Computed values

[r2SCAN meta-GGA] Li2SnF6 in P-31m, -0.5% uniaxial strain along [11-20]: mean electron mass = 0.79 m_e
[r2SCAN meta-GGA] InAlS3 in P63/mmc: mean electron mass = 0.19 m_e
[r2SCAN meta-GGA] HfN8Sn5 in I-4, tetragonal: mean electron mass = 0.14 m_e
[DFT (PBEsol)] GaInN2 in Cm, monoclinic, (010) in-plane biaxial strain of -2.25%: mean electron mass = 0.08 m_e
[DFT (PBE)] Mg2Zn3S3Se2 in R3m: mean electron mass = 0.17 m_e
[DFT-LDA] InGa4P5 in I-4, on the lattice of InGa4As5: mean electron mass = 0.04 m_e
[DFT (PBE)] TeMoO6 in P4/mbm: mean electron mass = 0.18 m_e
[GLLB-SC] AlGaP2 in P3m1, trigonal, (0001) in-plane biaxial strain of +2%: mean electron mass = 0.16 m_e
[r2SCAN meta-GGA] HgSe2Zn in P-4m2, tetragonal: mean electron mass = 0.05 m_e
[DFT (PBE)] C2SiTi in P63mc, hexagonal: mean electron mass = 0.36 m_e
[DFT (PBE)] RbOH in Cmcm, +2% biaxial strain in the (001) plane: mean electron mass = 0.49 m_e
[DFT (PBEsol)] B2PN, sheet (remark: doubtful: the differences between the cells may be largely numerical noise or rounding): mean electron mass = 0.55 m_e
[r2SCAN meta-GGA] Cr2O3 in R-3c, +1% biaxial strain in the (10-10) plane (remark: doubtful): mean electron mass = 2.40 m_e
[rSCAN] rhombohedral potassium metaniobate in R3m, rhombohedral: mean electron mass = 0.77 m_e
[r2SCAN meta-GGA] CrSbO4 in Cmcm (remark: not the ground state; doubtful): mean electron mass = 0.42 m_e
[optB86b-vdW] LaYAl2O6 in I-42m, -2% biaxial strain in the (001) plane: mean electron mass = 0.66 m_e
[r2SCAN meta-GGA] high tridymite (silicon(IV) oxide), at p = 6 GPa: mean electron mass = 0.62 m_e; vs expt.: SiO2 (amorphous): electron mass 0.5 m_e (film, tunnelling effective mass, thermally grown thin oxide, Fowler-Nordheim tunnelling)
[RPBE] MgO3Sn2 in P3m1, trigonal (remark: doubtful: the gap is so narrow that the bands may be inverted): mean electron mass = 0.47 m_e
[r2SCAN meta-GGA] GeMgO6SiZn in R3, rhombohedral, (0001) in-plane biaxial strain of +1.5%: mean electron mass = 0.33 m_e
[DFT (PBE)] HfSe2O6 in P21/c (remark: doubtful): mean electron mass = 0.96 m_e
[AM05] Cd5S4Se in Cm, monoclinic: mean electron mass = 0.11 m_e
[r2SCAN meta-GGA] plumbous bromide, nanosheet: mean electron mass = 0.35 m_e
[DFT (PBEsol)] perovskite caesium cadmium fluoride, (001) in-plane biaxial strain of +2%: mean electron mass = 0.40 m_e
[r2SCAN meta-GGA] BaTiO3 in I4/m, +2% biaxial strain in the (001) plane (remark: doubtful): mean electron mass = 3.27 m_e; vs expt.: unstrained BaTiO3 (P4mm): electron mass 6.5 m_e